DFT results

Calculations on orthorhombic Ti2WAl9 (Fmmm) with PET-OMat-S (machine-learned potential) yield a shear modulus (Hill average) of 90.05 GPa, a Young's modulus (Hill average) of 216.3 GPa, a Poisson's ratio (Hill average) of 0.201, a longitudinal speed of sound in a polycrystal of 7.184 km/s, a transverse speed of sound in a polycrystal of 4.394 km/s and an elastic Debye temperature of 579.3 K.